DFT results

TiNbMoS<sub>6</sub>, 2D sheet by SCAN → E<sub>vac</sub> − E<sub>F</sub> 6.2 eV